According to LDA, FeNi₅Ga₂N₂ (I4/mmm) (remark: doubtful: it includes the strain energy of another functional's geometry) has an E_mix (ref. Fe₃GaN and Ni₃GaN, both Pm-3m) of 7.723 meV/atom.